Calculated properties

When interstitial H in amorphous In-Ga-Zn oxide (In:Ga:Zn = 2:1:3) (28 sampled sites that can trap electrons, Fermi level at the conduction band minimum) is calculated with r²SCAN (remark: a learned potential made the glass), the percentage of sites whose stable charge state is +1 is 100 %.
We ran DD-PBE0 on V_O filled by one H in amorphous InGaZnO$_{4}$ (cooling rate = 3 K/ps) (over 22 sampled electron-trap-capable sites, E$_{C}$ − E$_{F}$ = 0 eV) (remark: a learned potential made the glass; not checked against measurements) and found that its percentage of sites whose stable charge state is +1 is 91 % and its percentage of sites whose stable charge state is -1 is 9 %.
When interstitial H in amorphous In-Ga-Zn oxide (In:Ga:Zn = 2:3:1) (32 sampled sites that can trap electrons, Fermi level at the conduction band minimum) is calculated with HISS (remark: a learned potential made the glass), the percentage of sites whose stable charge state is +1 is 75 % and the percentage of sites whose stable charge state is -1 is 25 %.
We ran DD-PBE0 on one H atom captured by and sitting in an O vacancy of amorphous In$_{2}$O$_{3}$ (over 8 sampled electron-trap-capable sites, E$_{C}$ − E$_{F}$ = 0 eV) (remark: a learned potential made the glass; not checked against measurements) and found that its percentage of sites whose stable charge state is +1 is 100 %.
We ran r²SCAN on H_i in a-In-Ga-Zn-O (In:Ga:Zn = 5:1:6) (over 28 sampled electron-trap-capable sites, E$_{C}$ − E$_{F}$ = 0 eV) (remark: a learned potential made the glass) and found that its percentage of sites whose stable charge state is +1 is 100 %.
When H_i in a-In-Ga-Zn-O (In:Ga:Zn = 3:1:1) (over 30 sampled electron-trap-capable sites, E$_{C}$ − E$_{F}$ = 0 eV) is calculated with HSE06 (relaxed in HSE06) (remark: a learned potential made the glass), the percentage of sites whose stable charge state is +1 is 100 %.